Simulation summary

According to PBEsol ΔSCF on r2SCAN+rVV10 geometries, a surface P atom (bonded to 3 In, and to Si of the adsorbate; 0.4 Å below the adsorbate-free surface's top heavy atom) beside reacted SiCl4 (split into Cl3Si (on P) and Cl (on In)) on bare InP(110) (coverage 0.68 per nm²) (remark: its lab check passed, but had no case like this; other products may be lower) has a core-level P 2p3/2 binding energy (from the vacuum level of the adsorbate-free surface, calibrated to one measured line) of 134.18 eV and a core-level P 2p3/2 binding-energy shift (relative to the substrate's own line) of 0.67 eV.